Calculated properties

| Formula | Symmetry | Case | Theory | Calculated band gap [eV] |
|---|---|---|---|---|
| tetragonal CuIr8 | No. 139 | (100)-oriented surface, d_slab = 4.0 Å | r2SCAN meta-GGA | 0.00 |